Calculated properties

We ran LAK on r²SCAN geometries on an O atom (bonded to 2 In and 1 Ga at 1.90 to 2.20 Å) in low-density amorphous InGaZnO4 (4.75 g/cm³) (defect-free, quenched sample 8) (remark: such values missed their lab check; a learned potential made the glass) and found that its ¹⁷O quadrupole coupling constant (C_Q) is 4.89 MHz.